DFT results

We ran r²SCAN on tetragonal Ti-W-Al compound Ti2WAl [P4/mmm] and found that its bulk modulus K is 153 GPa.